HgVSbCl6 (P312) by r²SCAN with spin–orbit coupling → m_orb(V) for M ∥ c -0.051 Bohr magnetons, m_orb(Sb) for M ∥ c 0.003 Bohr magnetons, m_orb(V) for M ∥ [1 −1 0] -0.045 Bohr magnetons, m_orb(Sb) for M ∥ [1 −1 0] 0.002 Bohr magnetons
C13H6F5NO2 (P-1) by r²SCAN+rVV10 → E_hull 308 meV atom⁻¹, cohesive energy 5.30 eV atom⁻¹, theoretical density 1.89 g/cc
K4MnNp3O12 (Im-3m) by r²SCAN shifted to the HSE06 gap → photon energy hν at the 10 per micron onset of direct absorption 4.01 eV, linear absorption coefficient (direct transitions, 589 nm) 0.00 per μm, theoretical maximum power conversion efficiency of a 0.5 μm thick solar cell from direct absorption 2.0 %
Tl2MoCl2F4 (C2/m) by r²SCAN+U shifted to the HSE06 gap → refractive index extrapolated to infinite wavelength 1.91, ion-clamped dielectric constant 3.64, refractive index n (λ = 589 nm) 1.96, Δn (long-wavelength limit) 0.079, optical anisotropy Δn (589 nm) 0.089, photon energy hν at the 1 per micron onset of direct absorption 4.11 eV
RbKNpO4 (I4mm), 237Np nuclear gamma resonance (NGR) spectrum by DFT (r2SCAN) → δIS (Np, rel. to NpAl2) -59 mm/s
Mg8In2Sb (C2/m) by DFT (r2SCAN) → reflectivity for light of wavelength 450 nm 80 %, reflectivity for light of wavelength 550 nm 78 %, reflectivity for light of wavelength 633 nm 78 %, reflectivity for light of wavelength 650 nm 79 %
rock-salt barium monotelluride by r²SCAN+rVV10 → elastic shear modulus 18.7 GPa, Young modulus 47.0 GPa, Poisson coefficient 0.26, theoretical density 5.10 g/cc, bulk modulus −V(∂P/∂V) 32.5 GPa, A^U 1.6; vs measured: density = 5.13 g/cm³ (298 K), bulk modulus = 34.1 GPa (298 K, isothermal)
Ba4Mg3Ga2 (C2/m) by DFT (r2SCAN) → ρλ along the worst axis 58.2 ×10⁻¹⁶ Ω m², spin polarisation of the current 1 %
titanium(IV) oxide (Pnma) by DFT (r2SCAN) → b-axis electron effective mass 2.0 m_0, c-axis electron effective mass 6.5 m_0, me*[100] 21 m_0; vs measured: TiO2 (anatase, I41/amd): electron mass = 1 m_e (single crystal), electron mass = 1 m_e (smallest effective mass, slightly oxygen-deficient)
Sc6Zn5Sn (Cmmm) by DFT (r2SCAN) → interband contribution to ε2 at 0.5 eV 23, interband contribution to ε2 at 0.75 eV 7.3, interband contribution to ε2 at 1 eV 11, interband contribution to ε2 at 1.25 eV 23, interband contribution to ε2 at 1.5 eV 27, interband contribution to ε2 at 2 eV 21
disilver dichromate (C2/m) by DFT (r2SCAN) → hydrostatic pressure coefficient of the energy gap -51.4 meV/GPa, computed bandgap volume deformation potential αV 2.61 eV, bulk modulus −V(∂P/∂V) 50.7 GPa
GaBrF (P-1) by r²SCAN+rVV10 → electron effective mass m* 0.89 m_0
ScTiBe2Si2 (P-3m1) by DFT (r2SCAN) → interband contribution to ε2 at 3 eV 12, interband contribution to ε2 at 5 eV 11
C18H16FNO (P21) by r²SCAN+rVV10 → n(C 2p) per atom summed over filled states 2.8, band center ε_2p − E_VBM of occupied C states -4.69 eV, n(H 1s) per atom summed over filled states 0.7, band center ε_1s − E_VBM of occupied H states -5.50 eV, n(O 2p) per atom summed over filled states 4.3, band center ε_2p − E_VBM of occupied O states -3.78 eV
Mg2PtAl6 (P-3m1) by DFT (r2SCAN) → optical absorption per unit volume of a small spherical particle in water between 400 and 700 nm 9.7 μm²/μm³, optical absorption per unit volume of a small spherical particle in water between 700 and 1350 nm 3.1 μm²/μm³
LiIn5O8 (F-43m) by DFT (r2SCAN) → splitting of the top two valence bands 0.00 eV
Y6As2TeS3 (C2/m) by DFT (r2SCAN) → bulk modulus K 84 GPa
AgSeCl (C2/m) by hybrid DFT (HSE06) → computed energy band gap 0.0 eV
K2NaUCl6 (P21/c) by r²SCAN+U → fully spin-polarised energy range at the top of the valence band 3.37 eV, energy of the other spin channel's band edge above the conduction band minimum 0.25 eV
V5FeIr4 (P4/mmm) by DFT (r2SCAN) → ρλ along the worst axis 26.3 ×10⁻¹⁶ Ω m², spin polarisation of the current -5 %
Mg2RhAl6 (P-3m1) by DFT (r2SCAN) → real part of the dielectric function at 633 nm -7.3, imaginary part of the dielectric constant at a wavelength of 633 nm 28
KScHBP2O9 (P-1) by r²SCAN with spin–orbit coupling → r2SCAN Eg w/ SOC 5.59 eV
CrMn2Ni (P4/mmm) by r²SCAN with spin–orbit coupling → spin magnetization 1.21 T
Li4FePdO6 (C2) by r²SCAN+U shifted to the HSE06 gap → refractive index at 589 nm at 39° to the c axis 2.17, refractive index along the b axis at 589 nm 2.69, 589 nm refractive index along an indicatrix axis inclined at 20° to a 2.90